Calculated properties

Formula  Space group  System  Theory  Remark  Result
Si  -  Ni(i)–Se(Si) pair, charge-state-specific ground-state geometry  r²SCAN  -  relaxation volume ΔV_rel of the +2 charge state, Fermi energy at the valence band edge 11.0 Å^3; relaxation volume ΔV_rel of the +2 charge state, Fermi energy at the conduction band edge 5.4 Å^3; min. slope of formation energy vs. (001) biaxial tensile strain across orientational variants of the defect, q = +2, EF = VBM -95 meV/%; maximum dE_f/dε over defect orientations for biaxial tensile strain in the (001) plane, q = +2, EF at the VBM -63 meV/%; strain sensitivity of the defect formation energy under [110] uniaxial tensile stress, signed minimum over orientations (q = +2, Fermi level at VBM) -57 meV/%; formation energy change per unit tensile strain under [110] uniaxial stress, highest value over orientations, q = +2, EF at the valence band maximum -20 meV/%
α-Al2O3  -  Cl(O)–C(Al) pair, charge 0, atom: Cl with 1 C at 2.01 Å and 3 Al at 2.18 to 2.37 Å, part of the defect  r²SCAN  -  QTAIM atomic charge of Cl in the ground state -0.69 e
Ge  -  S(Ge)–C(Ge) pair, M_tot = 1 μ_B at q = +1, M_tot = 0 μ_B at q = 0  DD-r2SCAN  -  generalised configuration coordinate offset ΔQ between the +1 and 0 charge states 1.33 amu^½ Å; largest atomic displacement between the +1 and 0 charge states 0.06 Å
interstitial H near the interface of Al2O3 on In-terminated InP(001)  -  0.3 Å into the InP from interface 2, the lower cation-terminated (001) face of InP against Al2O3, bonded to 1 O at charge +1, bonded to 1 O at charge -1  HISS  one site in one model; one charge is only metastable; includes a wider rearrangement of the stack; the H stays a proton, with its electrons on the stack's own atoms; the same calculation in HSE06 missed its lab check  (+1/0) charge transition level above the VBM of InP 1.91 eV
reaction Al(iPr-amd)(C2H5)* → Al(iPr-amd)* + C2H5* on Al/Cu-terminated η2-CuAl(001) (axes b < c < a)  -  iPr-amd: N,N'-diisopropylacetamidinate  r2SCAN+rVV10//rev-vdW-DF2  the same calculation in rev-vdW-DF2 missed its lab check  transition-state energy relative to the adsorbed reactant 1.14 eV
Al,Ti-codoped polar orthorhombic (Pca2_1) Hf0.5Zr0.5O2 with Al on 6.25% and Ti on 3.12% of the cation sites and compensating vacancies on 1.56% of the O sites  -  fully relaxed Zr15Hf14Al2TiO63 supercell, one special quasi-random structure  HSE  not checked against measurements  theoretical band gap (counting any defect levels) 5.07 eV
cubic BN  F-43m  Ni substituting for B at an undissociated screw dislocation, b = 1/2⟨110⟩, line direction ⟨110⟩, lowest-energy core structure found, one defect per 10.2 Å of line  r²SCAN  this method missed its lab check in Si  Eb to the dislocation (q = -1, Eb > 0 attractive) 2.07 eV; Eb to the dislocation (q = 0, Eb > 0 attractive) 1.88 eV
gaseous MnCp(CO)(NCMe)  -  name: (acetonitrile)(carbonyl)(cyclopentadienyl)manganese  B2GP-PLYP-D3(BJ)//ωB97X-D3(BJ)  the singlet is spin-contaminated, so the true gap is probably about twice this; a ground state's spin is unsure; spin-contaminated  singlet–triplet splitting ΔEST (singlet minus triplet, no ZPE) -0.35 eV
cubic ordered Mg0.25Zn0.75Se  P-43m  Nb(Zn) defect, ordered alloy, at the chemical-potential limit that minimizes the defect formation energy, μ_Nb = -0.35 eV and μ_Zn = -0.17 eV referenced to the elements  r2SCAN with HSE06 band edges  an unsure finite-size correction; not checked against measurements  defect formation energy ΔHD,q (q = +3, EF = EV) -0.64 eV
HfO2  Pca21  Ti on Hf's site, charge -2, spin 1, about C1 symmetry, nucleus: O with 2 Hf at 2.03 to 2.04 Å and 1 Ti at 2.15 Å, 2.15 Å from the atom with the most spin  r2SCAN on HSE06 geometries  the electron may be partly the host's own; the sign means little, as η is near 1  ¹⁷O quadrupole coupling constant 1.21 MHz
AlAs(110) (clean surface)  -  band of the C-C stretch of CH3 bonded to C (mixed with the rock of CH3 bonded to C; the higher in wavenumber of 2 such; 2 modes per cell) at the reacting site after the step AsH2C(CH3)3(g) → AsHC(CH3)3* + H* (at two bonded surface atoms (bare Al and bare As)), supercell cross-section 1.4 nm²  r2SCAN+rVV10  the product may have lower forms  intensity-weighted average harmonic wavenumber 1231 cm^-1
bixbyite In2O3  Ia-3  Os on In's site, charge +3, spin 1, on the In site with 6 O at a mean 2.19 Å, about C2 symmetry, nucleus: In with 6 O at 2.10 to 2.38 Å, 3.92 Å from the atom with the most spin, mean of 2 alike  HSE  the isotropic part lacks core polarization  isotropic part of the ¹¹⁵In hyperfine interaction 6.31 MHz; b(¹¹⁵In) (A∥ = a + 2b) 0.41 MHz
hexagonal La2O3  P-3m1  Al on La's site next to interstitial O, charge +1, spin 1/2, about C1 symmetry, nucleus: O with 1 O at 1.34 Å and 3 La at 2.57 to 3.18 Å, part of the defect and with the most spin  PBEsol on HSE06 geometries  -  isotropic ¹⁷O HFCC -24.5 MHz; anisotropic part b of the ¹⁷O hyperfine interaction (A∥ = a_iso + 2b) -80.7 MHz; ¹⁷O quadrupole coupling constant 14.0 MHz; net unpaired spin inside the atomic Voronoi polyhedron 0.459 electrons
wurtzite AlN  P63mc  S on N's site next to Sc on Al's site, charge 0, spin 1/2, about Cs symmetry, nucleus: Sc with 4 N at 2.05 to 2.46 Å and 1 S at 2.39 Å, part of the defect and with the most spin  r2SCAN on HSE06 geometries  not checked against measurements  nuclear quadrupole coupling constant of ⁴⁵Sc -21.7 MHz
near-interface N dangling bond back-bonded to two Si for Si2N2O on Si(001)  -  0.9 Å into the amorphous Si2N2O from interface 1, total charge +1, reaction: N-H → bare N + H in a nearby bond  HISS  one path at one site in one model; an end point may not be fully relaxed; not checked against measurements  energy of the transition state relative to the neutral passivated site alone and a hole at the valence-band edge of Si 2.64 eV
trigonal Pt2Al3  P-3m1  free-standing [2-1-10] NW (diameter 0.98 nm), 20 atoms per unit cell, composition Al12Pt8  r²SCAN  partly reconstructed from the ideal cut  average bond length change upon relaxation from the ideal cut -0.7 %; max. NW cross-sectional width (nucleus to nucleus) 9.7 Å
YAG (Y3Al5O12)  -  Nb(Al) defect, site 16a, first coordination shell 6 × O, average site–O distance 1.92 Å  HSE  -  shortest Nb–O separation, defect charge -1 2.17 Å; Nb dopant offset from the lattice site at q = -1 0.11 Å; shortest Nb–O separation, defect charge -2 2.13 Å; Nb dopant offset from the lattice site at q = -2 0.27 Å
single interstitial Rh atom in a-GeO2  -  in charge state +1, EF = (E_VBM + E_CBM)/2, averaged over the most favourable site per cell  DD-PBE0 on r2SCAN geometries  not checked against measurements; a learned potential made the glass; this method may prefer other sites  solution energy with a gas-phase Rh atom as reference -3.39 eV
amorphous HfOF2  -  reaction Hf(CO)* + 4 F* → Hf vacancy + HfF4(CO)(g) at a top Hf atom (originally bonded to 6 F), 1.39 nm² cell  rev-vdW-DF2//r2SCAN+rVV10  not checked against measurements; a state may be metastable; one site of one small amorphous model  energy to desorb the etch product 2.19 eV
a bilayer of α-In2Se3-type Al2Te3 (fourfold side down) midway between AbBcA BcCaB and AbBcA CaAbC stacking  -  sites lettered from the bottom, anions in capitals  rev-vdW-DF2  not checked against measurements; rough, as the gap is nearly or fully closed  electrostatic potential jump from the vacuum below to the vacuum above -2076.4 mV
pre-reaction complex in the gas-phase reaction of Si(OCH3)3(CH2CH2CH3) with cyclo[NHSiH2NHSiH2] to give Si(OCH3)2(CH2CH2CH3)(NHSiH2NHSiH2OCH3)  -  singlet; second reactant: a molecular model of a silazane ring of two Si; surface modeled: silicon nitride  r2SCAN-D4//ωB97X-D3(BJ)  not checked against measurements; a structure keeps a stray imaginary mode  enthalpy minus the summed enthalpies of the isolated reactants, all at 298 K -29.5 kJ/mol
GaN  -  Pd(Ga) defect, charge q = 0, 2S = 3, n_def = 1×10²⁰ cm⁻³, direction-averaged  r2SCAN + T-matrix and Boltzmann transport  this method missed its lab check; leaves out scattering by the defect's spin or reorientation  phonon thermal conductivity degradation (T = 300 K) 49 %; extra thermal resistivity at T = 300 K 4.0 m K/kW
isolated Y atom on free-standing monolayer 1H-MoS2 with one Nb-for-Mo substitution  -  at the transition state for crossing the sheet  r2SCAN+rVV10  -  closest Y–Nb distance 2.81 Å; deformation energy of the sheet 8.25 eV
amorphous indium gallium zinc oxide with an atomic ratio of In:Ga:Zn = 5:1:6  -  Zn atom (bonded to 5 O; 3.98 Å from the defect) at an O vacancy holding two H (charge 0; as one H on metal and a hydroxyl; the missing O was bonded to 2 In and 1 Ga; nearest metals Ga at 1.9 Å, In at 2.3 Å, In at 2.5 Å, Zn at 3.2 Å and Zn at 3.8 Å)  HSE06 on r2SCAN geometries  such values missed their lab check; a learned potential made the glass; it may ionize in a larger cell  ⁶⁷Zn C_Q -29.2 MHz